La3MoO6 (space group R-3, no. 148) was studied in r²SCAN+U, where its theoretical density equals 6.12 g/cm3 and its E_hull (compound itself excluded from the hull) equals 45 meV/atom.
Within DFT-r2SCAN, Si2Se (space group P2/c, no. 13) is found to have a theoretical density of 3.26 g/cm3, an E_hull (compound itself excluded from the hull) of 117 meV/atom and a crystal binding energy relative to isolated atoms of 4.10 eV per atom.
Within DFT-PBEsol, Pr3Ni6Si2 (space group Im-3m) is found to have a theoretical density of 7.93 g/cm3, an E_hull (compound itself excluded from the hull) of 28 meV/atom and a N(EF) of 0.54 per eV per atom.
Within r²SCAN+rVV10, Hf2Sb3Te (space group Cm, no. 8) is found to have a theoretical density of 9.58 g/cm3, an E_hull (compound itself excluded from the hull) of 26 meV/atom, a crystal binding energy relative to isolated atoms of 4.65 eV per atom and a N(EF) of 0.38 per eV per atom.
BaNi2Al3 (space group P6/mmm, no. 191) was studied in DFT-r2SCAN, where its theoretical density equals 5.09 g/cm3, its E_hull (compound itself excluded from the hull) equals 218 meV/atom, its crystal binding energy relative to isolated atoms equals 4.01 eV per atom and its N(EF) equals 0.45 per eV per atom.
Ge4Se9 (space group Pca21) was studied in r²SCAN+D4, where its theoretical density equals 4.31 g/cm3 and its E_hull (compound itself excluded from the hull) equals 4 meV/atom.
Within r²SCAN+rVV10, K3Mg2F7 (space group I4/mmm, no. 139) is found to have a theoretical density of 3.04 g/cm3, an E_hull (compound itself excluded from the hull) of 0 meV/atom and a crystal binding energy relative to isolated atoms of 4.57 eV per atom.
Within optB86b-vdW, ZrSe2S (space group P2_1/m, no. 11) is found to have a theoretical density of 5.19 g/cm3 and an E_hull (compound itself excluded from the hull) of -14 meV/atom.
Within DFT-r2SCAN, Zr5Sb3O (space group P6_3/mcm, no. 193) is found to have a theoretical density of 7.87 g/cm3, an E_hull (compound itself excluded from the hull) of 83 meV/atom, a crystal binding energy relative to isolated atoms of 5.55 eV per atom and a N(EF) of 0.41 per eV per atom.
KBS2 (potassium metathioborate) (space group R-3c, no. 167) was studied in DFT-r2SCAN, where its theoretical density equals 1.90 g/cm3, its E_hull (compound itself excluded from the hull) equals -52 meV/atom and its crystal binding energy relative to isolated atoms equals 4.25 eV per atom.
Within HSEsol, MnIn15Te8S16 (space group Cm, no. 8) is found to have a theoretical density of 4.43 g/cm3 and an E_hull (compound itself excluded from the hull) of 63 meV/atom.
Within DFT-r2SCAN, Ba3Sn2 (space group P4_32_12, no. 96) is found to have a theoretical density of 5.36 g/cm3, an E_hull (compound itself excluded from the hull) of -3 meV/atom and a crystal binding energy relative to isolated atoms of 3.33 eV per atom.
Within DFT-r2SCAN, ScNbSi (space group P4/nmm, no. 129) is found to have a theoretical density of 4.93 g/cm3, an E_hull (compound itself excluded from the hull) of 0 meV/atom, a crystal binding energy relative to isolated atoms of 5.74 eV per atom and a N(EF) of 0.47 per eV per atom.
Sr24Hf5ZrO36 (space group P-3, no. 147) was studied in r²SCAN0, where its theoretical density equals 5.95 g/cm3 and its E_hull (compound itself excluded from the hull) equals 70 meV/atom.
Within DFT-r2SCAN, AlIr2O6 (space group P321) is found to have a theoretical density of 9.49 g/cm3, an E_hull (compound itself excluded from the hull) of 56 meV/atom, a crystal binding energy relative to isolated atoms of 5.39 eV per atom and a N(EF) of 0.44 per eV per atom.
BiCuOSe (bismuth copper oxyselenide) (space group P4/nmm, no. 129) was studied in r²SCAN+rVV10, where its theoretical density equals 8.93 g/cm3, its E_hull (compound itself excluded from the hull) equals -11 meV/atom and its crystal binding energy relative to isolated atoms equals 3.80 eV per atom. In the lab, it shows a density of 8.9 g/cm³ (298 K, theoretical density from unit cell).